DFT results

Compound; System; Functional; Remark; (0/+) donor level below the conduction band [eV]; (−/0) acceptor level below the conduction band [eV]; (−/+) transition level above the valence band [eV]; (0/+) donor level above the valence band [eV]; (−/0) acceptor level above the valence band [eV]
substitutional N at the O site in amorphous InGaZnO4; at an O site originally bonded to Ga at 1.82 Å, Zn at 2.01 Å, In at 2.11 Å; HSE06 (relaxed in HSE06); "a learned potential made the glass; not checked against measurements, and a related check on crystals missed; one site in one model"; 0.70; 1.28; 1.44; 1.72; 1.15